{"formula": "CuAu-ordered GaAlN2", "case": "uniaxially strained by -2% along [001]", "xc": "GGA-PBEsol", "static dielectric constant": 9}